Simulation summary

compound; space group; theory; remark; mixing energy relative to BaYAgSSe2 and BaYAgSTe2 in the Cmcm structure [meV per atom]
Ba2Y2Ag2S2TeSe3; Cm; hybrid DFT (HSE06); doubtful: it includes the strain energy of another functional's geometry; 2.997